{"compound": "K4BeP2 (11-20) surface", "space_group": "R-3m, No. 166", "system": "film thickness 11.0 Å", "method": "HSE06", "E_surf [J m-2]": 0.32}
{"compound": "Nb5Pd2", "space_group": "I4/mmm", "system": "(100) surface, 6.6 Å film", "method": "PET-OMat-S (machine-learned potential)", "E_surf [J m-2]": 2.23}
{"compound": "K2TlBr3 (001) surface", "space_group": "Immm, No. 71", "system": "film thickness 20.9 Å", "method": "LAK", "remark": "doubtful: it includes the strain energy of another functional's geometry", "E_surf [J m-2]": 0.29}
{"compound": "Nb2W3Mo4", "space_group": "P-3m1", "system": "(10-10) surface, 7.7 Å film", "method": "mBEEF", "remark": "doubtful: it includes the strain energy of another functional's geometry", "E_surf [J m-2]": 3.24}
{"compound": "HfZrTi2N4 (11-20) surface", "space_group": "R-3m, No. 166", "system": "film thickness 6.2 Å", "method": "r2SCAN", "E_surf [J m-2]": 2.92}
{"compound": "MoNi2Si3 (11-20) surface", "space_group": "R3m, No. 160", "system": "film thickness 7.5 Å", "method": "PET-OMat-S (machine-learned potential)", "E_surf [J m-2]": 1.67}
{"compound": "full-Heusler MgPd2Sb (110) surface", "system": "film thickness 6.8 Å", "method": "PBEsol", "E_surf [J m-2]": 0.91}
{"compound": "HfGeO4 (hafnium germanate)", "space_group": "I41/a, No. 88", "system": "(101) slab, film thickness 13.2 Å", "method": "LDA", "remark": "doubtful: it includes the strain energy of another functional's geometry", "E_surf [J m-2]": 1.98}
{"compound": "SrSnF6 (001) surface", "space_group": "Fm-3m, No. 225", "system": "film thickness 17.5 Å", "method": "PBEsol", "E_surf [J m-2]": 0.27}
{"compound": "TaRhGe (010) surface", "space_group": "Pnma, No. 62", "system": "film thickness 5.7 Å", "method": "rev-vdW-DF2", "remark": "doubtful: it includes the strain energy of another functional's geometry", "E_surf [J m-2]": 2.62}
{"compound": "MoIr4Cu3Al4 (100) surface", "space_group": "C2, No. 5", "system": "film thickness 4.1 Å", "method": "r2SCAN+SOC", "remark": "doubtful: it includes the strain energy of another functional's geometry", "E_surf [J m-2]": 2.39}
{"compound": "Fe3Pt4Ni2 (001) surface", "space_group": "C2/m, No. 12", "system": "film thickness 7.6 Å", "method": "SevenNet-0 (machine-learned potential)", "E_surf [J m-2]": 2.15}
{"compound": "cubic rubidium hexaiodopalladate (111) surface", "system": "film thickness 6.4 Å", "method": "BLYP", "E_surf [J m-2]": 0.02}
{"compound": "AuO", "space_group": "C2/c", "system": "(001) surface, 7.7 Å film", "method": "r2SCAN", "E_surf [J m-2]": 1.21}
{"compound": "SnHgS2", "space_group": "P-3m1", "system": "(11-20) surface, 7.3 Å film", "method": "TM", "remark": "doubtful: it includes the strain energy of another functional's geometry", "E_surf [J m-2]": 0.42}
{"compound": "MgCdZnSe3", "space_group": "P63mc", "system": "(10-10) surface, 3.6 Å film", "method": "HISS", "remark": "doubtful: it includes the strain energy of another functional's geometry", "E_surf [J m-2]": 0.30}
{"compound": "Sc2MnFeCGe2 (010) surface", "space_group": "Cm, No. 8", "system": "film thickness 3.7 Å", "method": "BLYP", "remark": "doubtful: it includes the strain energy of another functional's geometry", "E_surf [J m-2]": 1.42}
{"compound": "Cu2SnS2Se", "space_group": "Cmc21", "system": "(110) surface, 11.6 Å film", "method": "optB86b-vdW", "remark": "doubtful: it includes the strain energy of another functional's geometry", "E_surf [J m-2]": 0.55}
{"compound": "Ti2WMoC4 (11-20) surface", "space_group": "R3m, No. 160", "system": "film thickness 4.6 Å", "method": "r2SCAN+rVV10+SOC", "remark": "doubtful: it includes the strain energy of another functional's geometry", "E_surf [J m-2]": 3.50}
{"compound": "Be2CdSe3 (010) surface", "space_group": "Fdd2, No. 43", "system": "film thickness 5.8 Å", "method": "r2SCAN", "E_surf [J m-2]": 0.45}
{"compound": "ZrSnS4 (100) surface", "space_group": "P21, No. 4", "system": "film thickness 6.2 Å", "method": "HSE06", "E_surf [J m-2]": 0.11}
{"compound": "Nb5WMo4 (101) surface", "space_group": "P4/mmm, No. 123", "system": "film thickness 12.5 Å", "method": "r2SCAN", "E_surf [J m-2]": 3.23}
{"compound": "MoRh2Al (110) surface", "space_group": "P4/mmm, No. 123", "system": "film thickness 9.9 Å", "method": "MACE-MPA-0 (machine-learned potential)", "E_surf [J m-2]": 2.31}
{"compound": "InSnBi (11-20) surface", "space_group": "P3m1, No. 156", "system": "film thickness 8.5 Å", "method": "TM", "remark": "doubtful: it includes the strain energy of another functional's geometry", "E_surf [J m-2]": 0.51}